Calculated properties

Y4CuTe3 [Cmmm] was studied in r2SCAN+rVV10, where its mean Y Bader volume equals 17.3 Å³, its mean Cu Bader volume equals 32.9 Å³ and its mean Te Bader volume equals 40.0 Å³. Co4 Ge6 Sr1 [#121] was studied in r2SCAN, where its mean Sr Bader volume equals 15.9 Å³, its mean Co Bader volume equals 12.5 Å³ and its mean Ge Bader volume equals 17.4 Å³. Within r2SCAN, Ge2 Ir1 Ru1 Sr1 [#119] is found to have a mean Sr Bader volume of 17.7 Å³, a mean Ru Bader volume of 19.4 Å³, a mean Ir Bader volume of 22.5 Å³ and a mean Ge Bader volume of 18.0 Å³. Within r2SCAN+U, Rb2CuNiO4 [Fdd2] is found to have a mean Rb Bader volume of 30.0 Å³, a mean Cu Bader volume of 10.4 Å³, a mean Ni Bader volume of 13.8 Å³ and a mean O Bader volume of 18.1 Å³. Ni1 Pt1 Ta1 V1 [#47] was studied in r2SCAN, where its mean Ta Bader volume equals 13.7 Å³, its mean V Bader volume equals 10.1 Å³, its mean Ni Bader volume equals 12.4 Å³ and its mean Pt Bader volume equals 19.7 Å³. Within r2SCAN, Bi1 O6 Po1 Sr2 [#14] is found to have a mean Sr Bader volume of 17.1 Å³, a mean Bi Bader volume of 16.0 Å³, a mean Po Bader volume of 14.7 Å³ and a mean O Bader volume of 15.3 Å³. Within r2SCAN, Pd7BiP2 [I4/mmm] is found to have a mean Pd Bader volume of 16.5 Å³, a mean Bi Bader volume of 19.6 Å³ and a mean P Bader volume of 13.0 Å³. LiCl2F8 [C2/c] was studied in r2SCAN+rVV10, where its mean Li Bader volume equals 3.2 Å³, its mean Cl Bader volume equals 12.5 Å³ and its mean F Bader volume equals 14.3 Å³. Within r2SCAN, Cr2Ni9Rh [P4/mmm] is found to have a mean Cr Bader volume of 9.9 Å³, a mean Ni Bader volume of 11.3 Å³ and a mean Rh Bader volume of 14.3 Å³. Within r2SCAN, Mn1 N3 Zr2 [#71] is found to have a mean Mn Bader volume of 10.1 Å³, a mean Zr Bader volume of 11.1 Å³ and a mean N Bader volume of 11.4 Å³. Al3 Cu2 Hf3 Ir1 [#189] was studied in r2SCAN, where its mean Hf Bader volume equals 14.7 Å³, its mean Ir Bader volume equals 33.0 Å³, its mean Cu Bader volume equals 22.7 Å³ and its mean Al Bader volume equals 8.5 Å³. Within r2SCAN, Pd2 Si4 Sr3 [#12] is found to have a mean Sr Bader volume of 19.4 Å³, a mean Pd Bader volume of 27.5 Å³ and a mean Si Bader volume of 24.3 Å³.